When Al5AsP3Sb (Cm) is calculated with DFT-r2SCAN, the polycrystalline longitudinal sound velocity is 6.700 km/s, the polycrystalline shear wave velocity is 3.835 km/s and the Debye temperature Θ_D from the average sound velocity is 449.2 K.
When Ga substituting for In (site 1 of 2) in Sr9In3O2 (P-3) (1 in 9) is calculated with DFT-HSE06, the substitution energy E_sub is 0.50 eV.